{"formula": "tetragonal YSbOSe2", "sg": "P4/nmm, tetragonal", "xc": "r²SCAN+rVV10", "volumetric mass density [g/cm3]": 5.72}
{"formula": "Sc2Zn3Al", "sg": "Fmmm", "xc": "r2SCAN", "volumetric mass density [g/cm3]": 4.97}